First-principles data

1. amorphous Zr0.57Nb0.43O2.215: r²SCAN with HSE06's shift (remark: a learned potential made the glass) computed Tauc gap 4.353 eV, n (λ = 633 nm) 2.209
2. amorphous Ge0.44Se0.36S0.2: r²SCAN with HSE06's shift (remark: a learned potential made the glass; this method failed a lab check: Tauc gap, between like materials) computed Tauc gap 1.302 eV
3. amorphous Ge0.09As0.24Sb0.21Se0.46: r²SCAN with HSE06's shift (remark: a learned potential made the glass; this method failed a lab check: Tauc gap, between like materials) computed Tauc gap 1.093 eV
4. amorphous Ge0.1Te0.63Se0.27: r²SCAN with HSE06's shift (remark: a learned potential made the glass; this method failed a lab check: Tauc gap, between like materials) computed Tauc gap 0.688 eV
5. amorphous AlYHfOxNy (Al:Y:Hf = 76:14:10, O:N = 56:44): r²SCAN with HSE06's shift (remark: a learned potential made the glass) computed Tauc gap 4.262 eV, n (λ = 633 nm) 1.998
6. amorphous AlYSiOxNy (Al:Y:Si = 73:21:6, O:N = 69:31): r²SCAN with HSE06's shift (remark: a learned potential made the glass) computed Tauc gap 4.616 eV, n (λ = 633 nm) 1.891
7. amorphous Si0.68P0.15Li0.09Zr0.08O1.94: r²SCAN with HSE06's shift (remark: a learned potential made the glass) computed Tauc gap 6.379 eV, n (λ = 633 nm) 1.525
8. amorphous Si0.68Y0.24Sr0.08O1.8: r²SCAN with HSE06's shift (remark: a learned potential made the glass) computed Tauc gap 6.564 eV, n (λ = 633 nm) 1.633